DFT results

* NpAsTe (P21/m, monoclinic): r2SCAN+rVV10 occupation n_6d per Np atom 2.4, occupation n_5f per Np atom 4.1, centroid of the occupied Np 5f PDOS (EF = 0) -0.71 eV, occupation n_4s per As atom 1.6, centroid of the occupied As 4s PDOS (EF = 0) -10.58 eV, occupation n_4p per As atom 3.3
* ordered LaTe0.5S0.5 (R-3m, rhombohedral): r2SCAN+rVV10 occupation n_5d per La atom 2.1, occupation n_4f per La atom 0.2, centroid of the occupied La 4f PDOS (EF = 0) -2.36 eV, occupation n_5s per Te atom 1.6, centroid of the occupied Te 5s PDOS (EF = 0) -12.03 eV, occupation n_5p per Te atom 4.4
* Sc2Ru3Ga (R-3m, rhombohedral): r2SCAN occupation n_4p per Ga atom 2.4, centroid of the occupied Ga 4p PDOS (EF = 0) -3.40 eV
* RbSrSiO3(OH) (P21): r2SCAN occupation n_2p per O atom 5.2, oxygen 2p band centre (filled states only, valence band top at zero) -2.02 eV
* CaNiIrGe2 (I-4m2): r2SCAN occupation n_3d per Ni atom 8.9, centroid of the occupied Ni 3d PDOS (EF = 0) -2.29 eV, occupation n_5d per Ir atom 8.2, centroid of the occupied Ir 5d PDOS (EF = 0) -3.35 eV, occupation n_4s per Ge atom 1.5, centroid of the occupied Ge 4s PDOS (EF = 0) -9.51 eV
* Ca2Ag2Ga (Immm, orthorhombic): r2SCAN occupation n_4d per Ag atom 9.8, centroid of the occupied Ag 4d PDOS (EF = 0) -5.20 eV, occupation n_4s per Ga atom 1.6, centroid of the occupied Ga 4s PDOS (EF = 0) -6.06 eV, occupation n_4p per Ga atom 3.3, centroid of the occupied Ga 4p PDOS (EF = 0) -1.75 eV
* SrPt3Ag2 (P6/mmm, hexagonal): r2SCAN occupation n_5d per Pt atom 9.2, centroid of the occupied Pt 5d PDOS (EF = 0) -2.65 eV, occupation n_4d per Ag atom 9.8, centroid of the occupied Ag 4d PDOS (EF = 0) -4.83 eV
* Cu2ZnSi (R-3m): r2SCAN occupation n_3d per Cu atom 9.7, centroid of the occupied Cu 3d PDOS (EF = 0) -3.82 eV, occupation n_3d per Zn atom 10, centroid of the occupied Zn 3d PDOS (EF = 0) -7.96 eV, occupation n_3p per Si atom 3.0, centroid of the occupied Si 3p PDOS (EF = 0) -5.29 eV
* LaY2ScSe6 (R3, rhombohedral): r2SCAN+rVV10 occupation n_5d per La atom 1.7, occupation n_4f per La atom 0.2, lanthanum 4f band centre (filled states only, valence band top at zero) -1.10 eV, occupation n_4d per Y atom 1.7, occupation n_3d per Sc atom 1.5, occupation n_4p per Se atom 4.7
* WTe3 (P21/c, monoclinic): r2SCAN+rVV10 occupation n_5d per W atom 5.2, centroid of the occupied W 5d PDOS (EF = 0) -2.70 eV, occupation n_5s per Te atom 1.8, centroid of the occupied Te 5s PDOS (EF = 0) -11.77 eV, occupation n_5p per Te atom 4.1, centroid of the occupied Te 5p PDOS (EF = 0) -3.53 eV
* Ba6Pt2PI3 (C2/m): r2SCAN+rVV10 occupation n_5p per I atom 5.7, centroid of the occupied I 5p PDOS (EF = 0) -4.97 eV
* AlSnSbO6 (P-31c, trigonal): r2SCAN occupation n_5s per Sb atom 0.7, antimony 5s band centre (filled states only, valence band top at zero) -7.94 eV, occupation n_5p per Sb atom 1.1, antimony 5p band centre (filled states only, valence band top at zero) -4.53 eV, occupation n_2p per O atom 5.1, oxygen 2p band centre (filled states only, valence band top at zero) -2.54 eV